DFT results

## Al3FeSi2Ti3 in P31m, No. 157, neutral Fe(Ti), 27-atom supercell
AM05 results
DOS near EF (about ±0.4 eV): 0.695 states/eV per atom
spin polarisation near the Fermi level: -12.91 %
largest local spin magnetic moment μ_spin: 2.033 Bohr magnetons

## V3W5 in Im-3m, No. 229, Ti(W) (next to 6 V and 2 W), 1 out of 20
DFT (r2SCAN) results
DOS near EF (about ±0.4 eV): 0.758 states/eV per atom